DFT results

| Formula | Space group | Case | Theory | Remark | Result | observed |
|---|---|---|---|---|---|---|
| Ir3Ru3V2 | #6 | - | DFT-r2SCAN | - | a-axis length 5.410 Å; lattice constant b 4.282 Å; c-axis lattice parameter 5.419 Å | - |
| TaMgSrBaO6 | #216 | K incorporated on the Sr sublattice, 1 in 4 | DFT-r2SCAN | - | a-axis length 8.118 Å; average distance from the dopant site to its 12 nearest neighbors 2.946 Å; lattice volume change on a per-atom basis 0.470 % | - |
| Hf4ZrC4 | I4/m | N substituting for C, 1 in 16 | DFT-r2SCAN | - | a-axis length 7.386 Å; c-axis lattice parameter 4.611 Å; average distance from the dopant site to its 6 nearest neighbors 2.310 Å; lattice volume change on a per-atom basis -0.443 % | - |
| LaPd4Se2 | P42/mnm | Ba substituting for La, 1 in 4 | DFT-r2SCAN | - | a-axis length 7.886 Å; c-axis lattice parameter 4.176 Å; average distance from the dopant site to its 18 nearest neighbors 3.432 Å; lattice volume change on a per-atom basis 1.417 % | - |
| PtNi | #12 | Zn incorporated on the Ni sublattice (next to 4 Ni and 8 Pt), 1 in 16 | DFT-r2SCAN | - | a-axis length 5.342 Å; lattice constant b 5.331 Å; c-axis lattice parameter 7.904 Å; average distance from the dopant site to its 12 nearest neighbors 2.679 Å; lattice volume change on a per-atom basis 0.785 % | - |
| AuSrSi | #187 | - | DFT-r2SCAN | doubtful: the k-mesh, or the interpolation on it, may be too coarse | a-axis length 4.272 Å; c-axis lattice parameter 4.666 Å | - |
| B8 aluminum phosphide | - | Au incorporated on the Al sublattice, 1 in 18 | DFT-r2SCAN | - | a-axis length 3.594 Å; c-axis lattice parameter 5.746 Å; average distance from the dopant site to its 6 nearest neighbors 2.564 Å; lattice volume change on a per-atom basis 0.875 % | - |
| WTa3S6Te2 | #1 | - | rVV10 | - | a-axis length 3.366 Å; lattice constant b 5.900 Å; c-axis lattice parameter 13.60 Å | - |
| Cu2Co3 | #8 | - | DFT-r2SCAN | - | a-axis length 9.311 Å; lattice constant b 2.469 Å; c-axis lattice parameter 9.664 Å | - |
| Al2CuSc3 | - | (101) film, about 12 Å thick ({310} on the underlying cubic axes) | DFT-PBEsol | - | a-axis length 3.202 Å; lattice constant b 11.10 Å; mean NN distance 2.755 Å; vertical height h between the lowest and highest atoms 11.20 Å | - |
| MgScNiCu | F-43m | - | DFT-r2SCAN | - | a-axis length 6.259 Å | - |
| Co2RhIr | #119 | Fe incorporated on the Rh sublattice, 1 in 9 | DFT-PBEsol | doubtful | a-axis length 3.605 Å; c-axis lattice parameter 7.357 Å; average distance from the dopant site to its 12 nearest neighbors 2.538 Å; lattice volume change on a per-atom basis -0.643 % | - |
| AgIrZrSc | #216 | - | DFT-r2SCAN | - | a-axis length 6.657 Å | - |
| ZnAu2Pd9 | #123 | Co incorporated on the Pd sublattice (site 1 of 4), 1 in 18 | DFT-r2SCAN | - | a-axis length 3.958 Å; c-axis lattice parameter 11.55 Å; average distance from the dopant site to its 12 nearest neighbors 2.683 Å; lattice volume change on a per-atom basis -0.737 % | - |
| CuZr2Te4 | #227 | - | DFT-r2SCAN | - | a-axis length 11.71 Å | - |
| ZnCdMg2S4 | #156 | - | DFT-PBEsol | - | a-axis length 3.968 Å; c-axis lattice parameter 26.06 Å | - |
| IrMoTi3 | #63 | - | DFT-r2SCAN | - | a-axis length 4.425 Å; lattice constant b 15.71 Å; c-axis lattice parameter 4.446 Å; ρ_calc 9.281 g cm⁻³; mean NN distance 2.654 Å; min. internuclear distance 2.632 Å | - |
| ordered ZnSe0.5Te0.5 | #1 | P incorporated on the Se sublattice (site 1 of 2), 1 in 8 | DFT-r2SCAN | - | a-axis length 4.129 Å; lattice constant b 7.208 Å; c-axis lattice parameter 7.205 Å; average distance from the dopant site to its 4 nearest neighbors 2.309 Å; lattice volume change on a per-atom basis -1.012 % | - |
| wurtzite InN | P63mc | - | DFT-r2SCAN | - | a-axis length 3.551 Å; c-axis lattice parameter 5.728 Å; ρ_calc 6.839 g cm⁻³; mean NN distance 2.164 Å; min. internuclear distance 2.164 Å | a = 3.545, c = 5.703 Å (wurtzite, 298 K), density = 6810 kg/m³ (wurtzite, 300 K) |
| YRh4Ga6 | P-6m2 | Pd substituting for Rh (9-fold site), 1 in 12 | DFT-r2SCAN | - | a-axis length 7.361 Å; c-axis lattice parameter 3.788 Å; average distance from the dopant site to its 9 nearest neighbors 2.636 Å; lattice volume change on a per-atom basis 0.257 % | - |
| SrCa2LaIr | P4/mmm | - | DFT-r2SCAN | - | a-axis length 5.796 Å; c-axis lattice parameter 5.521 Å | - |
| L21 Co2MnGe | - | Ag incorporated on the Ge sublattice, 1 in 8 | DFT-r2SCAN | - | a-axis length 5.716 Å; average distance from the dopant site to its 8 nearest neighbors 2.534 Å; lattice volume change on a per-atom basis 1.626 % | - |
| Ga3Co4Ge | #146 | As incorporated on the Ge sublattice, 1 in 4 | DFT-r2SCAN | - | a-axis length 6.549 Å; c-axis lattice parameter 7.870 Å; average distance from the dopant site to its 13 nearest neighbors 2.648 Å; lattice volume change on a per-atom basis 0.023 % | - |
| ordered In0.5Ga0.5P | #65 | - | DFT-HSE06 | - | a-axis length 9.701 Å; lattice constant b 9.839 Å; c-axis lattice parameter 12.14 Å; ρ_calc 4.240 g cm⁻³; mean NN distance 2.417 Å; P–neighbour distance averaged over the 4 closest atoms 2.467 Å | - |
| Al3ZnBa | #107 | Cd incorporated on the Al sublattice (5-fold site), 1 in 15 | DFT-r2SCAN | - | a-axis length 4.461 Å; c-axis lattice parameter 11.56 Å; average distance from the dopant site to its 5 nearest neighbors 2.811 Å; lattice volume change on a per-atom basis 1.233 % | - |
| L12 Pt3Cr | - | Ni incorporated on the Pt sublattice, 1 in 24 | DFT-r2SCAN | - | a-axis length 3.883 Å; average distance from the dopant site to its 12 nearest neighbors 2.705 Å; lattice volume change on a per-atom basis -0.825 % | - |
| BaCdP2O7 | P-1 | Ca substituting for Ba, 1 in 4 | DFT-r2SCAN | - | a-axis length 5.681 Å; lattice constant b 6.977 Å; c-axis lattice parameter 7.552 Å; average distance from the dopant site to its 10 nearest neighbors 2.752 Å; lattice volume change on a per-atom basis -2.206 % | - |
| In2Ru | #123 | Ag incorporated on the In sublattice, 1 in 16 | DFT-r2SCAN | - | a-axis length 4.552 Å; c-axis lattice parameter 3.034 Å; average distance from the dopant site to its 10 nearest neighbors 2.957 Å; lattice volume change on a per-atom basis -0.470 % | - |
| ordered Zr0.5Ti0.5Se2 | #10 | Sc incorporated on the Ti sublattice, 1 in 4 | r2SCAN+D3(BJ) | - | a-axis length 6.021 Å; lattice constant b 3.704 Å; c-axis lattice parameter 6.406 Å; average distance from the dopant site to its 6 nearest neighbors 2.683 Å; lattice volume change on a per-atom basis 0.586 % | - |
| YSi3 | #139 | Ti incorporated on the Y sublattice (17-fold site), 1 in 8 | DFT-r2SCAN | - | a-axis length 7.178 Å; c-axis lattice parameter 10.70 Å; average distance from the dopant site to its 17 nearest neighbors 3.183 Å; lattice volume change on a per-atom basis -2.366 % | - |
| Au2Ti | #139 | Rh incorporated on the Au sublattice, 1 in 18 | DFT-r2SCAN | - | a-axis length 3.423 Å; c-axis lattice parameter 8.558 Å; average distance from the dopant site to its 10 nearest neighbors 2.780 Å; lattice volume change on a per-atom basis -0.916 % | - |
| In6N2P3As | #156 | C incorporated on the N sublattice (site 2 of 2), 1 in 8 | DFT-r2SCAN | - | a-axis length 3.966 Å; c-axis lattice parameter 19.88 Å; average distance from the dopant site to its 4 nearest neighbors 2.275 Å; lattice volume change on a per-atom basis -0.035 % | - |